Calculated properties

r²SCAN predicts that substitutional N at the O site in amorphous InGaZnO4 quenched at 3 K/ps (fourfold O site in the pristine host, with Ga at 1.85 Å and Zn at 2.03, 2.07 and 2.09 Å) (remark: a learned potential made the glass; not checked against measurements, and a related check on crystals missed; a single hole may be bound too weakly; one site in one model; includes a lasting rearrangement of the glass) has a U_eff of -0.26 eV.
HSE06 (relaxed in HSE06) gives N_O in amorphous In-Zn oxide (In:Zn = 1:3) (O site, d(O–Zn) = 1.92, 1.96, 1.99, 2.02 Å in the pristine structure) (remark: a learned potential made the glass; not checked against measurements, and a related check on crystals missed; one site in one model) a U_eff of -0.22 eV.
HISS predicts that interstitial-type H defect near the boundary of non-crystalline HfO2 on non-crystalline Al2O3 (d = 0.8 Å from interface 2 into a-Al2O3, bonding: 1 O (q = +1), 2 Hf (q = -1)) (remark: one site in one model; the H stays a proton, with its electrons on the stack's own atoms; not converged with the cell's size; a charge may be bound only by the small cell; its depth differs with its charge; the same calculation in HSE06 missed its lab check) has an effective electron correlation energy, U_eff, of the defect in charge state 0 of -3.26 eV.
HISS gives interstitial C near the interface of SiO2 with the polar 4H-SiC faces, (0001) and (000-1) (SiO2/4H-SiC interface #2 (C-face, (000-1)), 2.2 Å on the amorphous SiO2 side, neighbours 2 O + 1 Si for q = +2 and 1 O + 2 Si for q = -2) (remark: one site in one model; includes a wider rearrangement of the stack; the same calculation in HSE06 missed its lab check) an effective electron correlation energy, U_eff, of the defect in charge state +1 of -0.21 eV, an effective electron correlation energy, U_eff, of the defect in charge state 0 of 2.37 eV and an effective electron correlation energy, U_eff, of the defect in charge state -1 of 1.45 eV.
HSE06 gives interstitial O in amorphous In-Ga-Zn oxide (In:Ga:Zn = 4:2:3) (at a site where it rests at charge 0 as a peroxide ion, with O bonded to Ga at 1.96 Å, In at 2.19 Å, and O bonded to In at 2.09 Å, Zn at 2.19 Å, In at 2.64 Å) (remark: a learned potential made the glass; not checked against measurements, and a related check on crystals missed; a single hole may be bound too weakly; one site in one model; includes a lasting rearrangement of the glass) a U_eff of -0.05 eV.
HSE06 predicts that N_O in amorphous In-Ga oxide (In:Ga = 1:2) (mean of the values at the individual sites) (remark: a learned potential made the glass; not checked against measurements, and a related check on crystals missed; a single hole may be bound too weakly) has a U_eff of -0.20 eV.
r²SCAN predicts that interstitial O in amorphous In-Ga oxide (In:Ga = 2:1) (at a site where it rests at charge 0 as a peroxide ion, with O bonded to Ga at 2.02 Å, Ga at 2.02 Å, In at 2.30 Å, and O bonded to In at 2.20 Å, In at 2.21 Å) (remark: a learned potential made the glass; not checked against measurements, and a related check on crystals missed; a single hole may be bound too weakly; one site in one model) has a U_eff of -0.50 eV.
r²SCAN gives N_O in amorphous In-Zn oxide (In:Zn = 1:1) (O site, defect-free cell: d(O–Zn) = 1.96, 2.22 Å, d(O–In) = 2.09, 2.14 Å) (remark: a learned potential made the glass; not checked against measurements, and a related check on crystals missed; a single hole may be bound too weakly; one site in one model; includes a lasting rearrangement of the glass; in a larger cell the conduction band may take its electrons) a U_eff of 0.32 eV.